Simulation summary

compound, symmetry, case, theory, remark, result
HfO2, Pca21, Al on Hf's site next to a vacancy of O, HSE06, -, net spin moment (charge +2) 1 μB; net spin moment (charge +1) 0 μB; net spin moment (charge 0) 1 μB; net spin moment (charge -1) 0 μB; net spin moment (charge -3) 0 μB
rutile tin dioxide, -, Nb_Sn-Sb_Sn, HSE06, -, net spin moment (charge +2) 0 μB; net spin moment (charge +1) 1 μB
baddeleyite (zirconia), -, Ca_Zr-Ti_Zr, HSE06, the host may rearrange around Ca_Zr–Ti_Zr(0), net spin moment (charge 0) 0 μB
alpha-quartz silica, -, Zr_Si-Liᵢ, HSE06, the host may rearrange around Zr_Si–Li_i(-1), net spin moment (charge -1) 0 μB
4H-silicon carbide, -, B_C-Oᵢ, HSE06, -, net spin moment (charge +2) 1 μB; net spin moment (charge +1) 0 μB; net spin moment (charge -1) 0 μB
zinc-blende InP, F-43m, Si on In's site next to a vacancy of P, HSE06, -, net spin moment (charge +3) 1 μB; net spin moment (charge +2) 0 μB; net spin moment (charge +1) 1 μB; net spin moment (charge 0) 0 μB
hafnon (hafnium silicate), -, P_Si-v_Hf, HSE06, the host may rearrange around P_Si–v_Hf(+2); P_Si–v_Hf can rearrange into a lower defect, net spin moment (charge +2) 1 μB
beta-Ga2O3, C2/m, Al on Ga's site next to Zr on Ga's site, HSE06, -, net spin moment (charge +1) 0 μB